DFT results

crystal	system	functional	lowest Wiberg bond order from Pb to the ligand's phosphoryl O	highest Wiberg bond order from Pb to the ligand's phosphoryl O	smallest Wiberg bond order among the Pb–OH2 bonds	maximum lead–water bond order (Wiberg)
[Pb(C₂H₆O₇P₂)(H₂O)₃](aq)	roughly square pyramidal, singlet, ligand bound by 2 phosphoryl O, protonated at alcohol O and phosphoryl O ×2; ligand, in any protonation state: 1-hydroxyethane-1,1-diphosphonate	ωB97M-V/SMD//B3LYP-D4 with no outer waters	0.28	0.30	0.16	0.22